Calculated properties

one Cr atom on suspended single-layer 1H-MoS2 with one O substituting for S on the upper side / r²SCAN+rVV10 (remark: not checked against measurements; the path crosses beside the opening; assumes that the spin changes freely) / activation energy for passing through the sheet from above, starting from the landing site 3.21 eV / permeation barrier through the sheet from the lower side, relative to the adsorption site where the atom lands 3.08 eV / activation energy for penetration of the sheet from its lowest-energy site 3.24 eV
WOF4 + CH3OH → W(CH3O)(OH)F4 (addition, gas phase) / ωB97X-D3(BJ) / ΔS of reaction at 1 bar and 298 K -146.9 J/(mol K) / ZPE correction to ΔH_rxn 4.2 kJ mol⁻¹
AgCl(100), reaction Ag* + Cl* + Hacac(g) → Ag(acac)* + HCl(g) at a top Ag atom (originally bonded to 4 Cl), surface unit cell of 1.81 nm² / ωB97M-V//r²SCAN+rVV10 (remark: not checked against measurements; the whole slab distorted, so it may not be the real surface) / reaction energy of the ligand's uptake 1.07 eV
C2H4 adsorbed on Si(100)-(2×1), with one Cl on each dimer atom, coverage 0.85 per nm², reacted: 2 of its C on 1 Si, inserted into a surface bond, and in the surface 1 Si-Si bond opened / rev-vdW-DF2//r²SCAN+rVV10 (remark: not checked against measurements; other products may be lower) / reactive adsorption energy from the gas (negative if exothermic) -0.50 eV
adsorbate-free Mo (110) facet, Al atom (in CH3Al; bonded to C, and to 4 Mo of the surface) of reacted AlHMe2 (split into CH3Al (on Mo), H (on Mo) and CH3 (on Mo)), surface concentration Γ = 0.89 nm⁻² / r²SCAN ΔSCF on r²SCAN+rVV10 geometries (remark: its lab check passed, but had no case like this; its calibration, in a metal, may not carry over; other products may be lower) / Al 2p3/2 XPS peak position on a Fermi-referenced binding-energy scale calibrated with one measured line 71.85 eV
wurtzite gallium nitride, v_Ga–O_N, charge 0, spin 1, about Cs symmetry, nucleus: Ga with 4 N at 1.92 to 1.95 Å, 1.92 Å from the atom with the most spin, mean of 2 alike, the higher in isotropic coupling's size of 2 such / PBEsol on HSE06 geometries (remark: the ground state is unsure; the isotropic part lacks core polarization) / Fermi contact term for ⁶⁹Ga -41.4 MHz / ⁶⁹Ga anisotropic hyperfine parameter b (A∥ = a + 2b) 0.81 MHz
SiOCH model surface of methylated a-SiO2 (2.8 Si-CH3/nm², 1.4 OH/nm²), reaction O-H* + Mo(cht)(CO)3 → O-Mo(CO)3(cht·H)* (Mo(cht)(CO)3 = tricarbonyl(cycloheptatriene)molybdenum), 1.45 nm² surface unit cell / rev-vdW-DF2//r²SCAN+rVV10 (remark: r2SCAN+rVV10 missed its lab check on barriers; a lower path may exist; a structure isn't fully relaxed; one patch of a glass that a learned potential made; the slab may have a lower form) / transition-state energy relative to the adsorbed state 0.88 eV / transition-state energy relative to the separated reactants 0.16 eV
polar tetragonal (P4mm) KNbO3(001) slab between the (001) faces of two short-circuited aluminum electrodes, 16 cation planes thick, ending in NbO2 below and KO above, fcc Al strained to fit the film, abrupt single-domain model, polarized toward the top interface / spin-polarized r²SCAN+rVV10 on geometries relaxed without spin (remark: the same calculation in HSE06 missed its lab check; an electrode reconstructed; sensitive to the k-mesh; carriers spilled into the film in r2SCAN+rVV10, so barriers and fields reflect a pinned band edge, not the interface) / electron injection barrier at the electrode from which the polarization points away -0.42 eV / Φn (P pointing toward the interface) -0.34 eV / hole Schottky barrier height with polarization pointing away from the interface 2.39 eV / p-type Schottky barrier with polarisation pointing towards the interface 2.31 eV
an interstitial N2 molecule in amorphous InGaZnO4 (cooled at 3 K/ps), charge 0, as an N2 molecule, with N bonded to In at 2.54 Å, and N bonded to no metal / r2SCAN meta-GGA (remark: a learned potential made the glass) / internuclear separation of the bonded N–N pair 1.095 Å / highest harmonic LVM wavenumber of the defect in a rigid host 2373 cm^-1 / mean atoms-in-molecules (AIM) charge of that nitrogen -0.06 e
dissociative electron capture by gaseous ZnHI to give ZnH + I⁻ / ωB97M-V//ωB97X-D3(BJ) (remark: not checked against measurements) / Eth (thermochemical, 0 K) 0.44 eV
surface reaction SiHOC(CH3)(CHC(CH3)(O))_ads → acac_ads + SiH_ads on Ru(10-15), acac: acetylacetonate / harmonic transition-state theory on optB88-vdW//rev-vdW-DF2 (remark: the same calculation in rev-vdW-DF2 missed its lab check on barriers; the saddle has no imaginary mode on a rigid slab; a lower path, on which other bonds change too, may exist; the barrier may be far too high, as the path may not begin at the reactant's lowest pose; the saddle is mainly another motion than the bond's breaking) / base-10 logarithm of the per-site reverse rate constant in s⁻¹ at 300 °C and unit coverages -2.1
C in the core of the Σ13 (431)[-111] STGB in FCC Cu, interstitial impurity, 3.07 impurity atoms per nm² / PBEsol + Landauer transport (remark: the same calculation in r2SCAN missed its lab check on pure metals' clean boundaries; the solute changed the boundary's structure; may not be converged) / change in specific resistance relative to the clean grain boundary 0.383 fΩ m² / areal resistance 0.524 fΩ m² / R̄ 37.7 % / conductance per area from the Landauer formula 0.7204 ×10¹⁵ S/m²
amorphous InZnO_x (In/Zn = 1/1), In atom (bonded to 5 O; to 6 O without the defect; 2.24 Å from the defect) at an O vacancy (charge 0; the missing O was bonded to 4 In; nearest metals In at 1.9 Å, In at 2.1 Å, In at 2.2 Å, In at 2.4 Å and Zn at 3.5 Å) / LAK on r²SCAN geometries (remark: such values missed their lab check, which had only other elements; a learned potential made the glass; it may ionize in a larger cell) / C_Q (e²qQ/h) of ¹¹⁵In -196 MHz
0.25 ML O(fcc)/Ir(111)-(2×2), O atom (bonded to C) of intact adsorbed CO, surface concentration Γ = 0.98 nm⁻² / r²SCAN on r²SCAN+rVV10 geometries / net Bader charge of the oxygen atom in the ground state -1.11 e / final-state Bader charge of O, including the core-hole charge -0.69 e / number of electrons gained by the adsorbate on core-hole formation from Bader analysis, which overestimates the charge transfer 0.86
amorphous GaZnO_x (Ga/Zn = 2/1), Ga atom (neighbours O at 1.84, 1.85, 1.89, 1.95 and 2.28 Å; nearest metal Ga at 2.90 Å; 2.37 Å from the defect) at interstitial H (charge +1; as a hydroxyl; nearest metals Ga at 2.4 Å, Zn at 2.5 Å, Zn at 2.5 Å, Ga at 2.7 Å and Ga at 2.8 Å) / HSE06 on r²SCAN geometries (remark: such values missed their lab check; a learned potential made the glass; the sign means little, as η is near 1) / C_Q(⁷¹Ga) -17.4 MHz / electric-field-gradient (EFG) asymmetry η 0.93
zinc-blende SiGe [F-43m], interstitial Cu, an ordered alloy, charge 0, spin 1/2, about Td symmetry, nucleus: Ge with 4 Si at 2.40 Å, 4.81 Å from the atom with the most spin, mean of 4 alike / DD-PBE0 on HSE06 geometries (remark: probably depends on the cell's size; the isotropic part lacks core polarization) / isotropic component of the germanium-73 hyperfine tensor -7.33 MHz / anisotropic ⁷³Ge hyperfine coupling constant b (A∥ = a + 2b) -0.08 MHz